Calculated properties

CsBr4Cl (space group P21/m) was studied in r2SCAN+rVV10, where its E_f equals -0.80 eV atom⁻¹.
Within PBEsol, quasi-harmonic to first order, Hg3Pb3Y2 (space group Pmmm) is found to have an average linear thermal expansion coefficient at 300 K (PBEsol) of 20.4 ×10⁻⁶ K⁻¹, a mode-averaged Grüneisen parameter at 300 K calculated with the PBEsol functional of 2.34 and an αV BT (300 K, PBEsol) of 3.88 MPa/K.